DFT results

Task: estimate the PBE0 result for ZnCl2 [P42/nmc].
Answer: theoretical smallest direct gap 6.085 eV

Q: What does PBE give for AlV₂O₄ [I4₁/amd, No. 141] (-1% equibiaxial strain in (001)) (remark: doubtful)?
A: The density of states within about 0.4 eV of the Fermi level is 0.353 states/eV per atom.